ordered Hg₀.₂₅Mg₀.₇₅S in #160
functional: PBEsol
E_form: -1.11 eV/atom

Mn₂SnSe₄ in #65
functional: HSE06
E_form: -0.75 eV/atom

ordered In₀.₅Al₀.₅S in #12
functional: PET-OMAD-S (machine-learned potential)
polycrystalline shear modulus in the Voigt-Reuss-Hill approximation: 15.60 GPa
isotropic Young's modulus in the Voigt–Reuss–Hill (VRH) scheme: 38.99 GPa
Poisson's ratio (Hill): 0.249
polycrystalline longitudinal sound velocity: 3.678 km s⁻¹
S-wave velocity of the polycrystalline material: 2.125 km s⁻¹
θD from elastic constants: 241.0 K

Ba₂LiO₂Br in #166
functional: PBEsol
mean atomic volume: 24.9 A^3/atom

Pb₂SnSTeSe in #44
functional: HLE17
theoretical Eg: 0.92 eV

LiTaPtZn in #216
functional: r2SCAN
hole effective mass mh* harmonically averaged over directions: 0.319 m0

Mg₄IrAgSn₂ in #187
functional: optB88-vdW
remark: doubtful: it includes the strain energy of another functional's geometry
E_form: -0.15 eV/atom

BaMg₂H₆ in #123
functional: PBE0
theoretical Eg: 4.18 eV

PbSe₂ in #140, at 1.5 GPa
functional: LAK
mean atomic volume: 28.1 A^3/atom

TaPt₂Cu in #47
functional: HISS+SOC
theoretical Eg: 0.00 eV

cubic Laves phase NaPt₂
functional: r2SCAN
theoretical Eg: 0.00 eV

Cu3Au-type MnNi₃, +2% uniaxial strain along [110], other dimensions held
functional: HSE12s
remark: doubtful
E_strain: -165.1 meV/atom
tension-positive uniaxial stress: -2.624 GPa